DFT-PBE run on TaPbSe2 [P-6m2], at 2 GPa finished: calculated band gap = 0.00 eV; vs expt.: TaPbSe2 (P-6m2) at ambient pressure: band gap 0 eV (a metal, no gap)